compound & space group & theory & result \\
\hline
CuF6FeLi & P2 & r2SCAN+U & calculated density 4.16 g/cm^3; energy above the convex hull of competing phases 11 meV/atom \\
Li4Sn & Fm-3m & DFT (r2SCAN) & E_f -0.23 eV per atom \\